DFT results

Task: estimate the r2SCAN result for Pt7CdSb2 [I4/mmm, no. 139].
Answer: λ × mean-squared phonon energy 41.7 meV² and logarithmic moment ω_log of the Eliashberg spectral function at the r2SCAN level 9.8 meV

Task: estimate the r2SCAN result for V2Fe3Si [I41/amd, no. 141].
Answer: average volume per atom 12 Å^3/atom

Task: estimate the r2SCAN result for SrGa2As2O7 [Pnma, no. 62].
Answer: computed bandgap energy 3.6 eV

Task: estimate the r2SCAN result for Dy3Cu3Sb4 [I-43d, no. 220].
Answer: r2SCAN high-frequency relative permittivity 22.89

Q: What does HSE06 give for Ca2La2MgTi3O12 [P1, no. 1]?
A: The average volume per atom is 12 Å^3/atom.

Q: What does r2SCAN give for W5N6 (11-21) [P63/mcm, no. 193]?
A: The work function is 4.7 eV.

Q: What does r2SCAN give for WMo5 [Cmmm, no. 65]?
A: The ΔH_f is 0.0 eV atom⁻¹.

Task: estimate the r2SCAN+rVV10 result for ZrAu (110) [Cmcm, no. 63].
Answer: work function 3.2 eV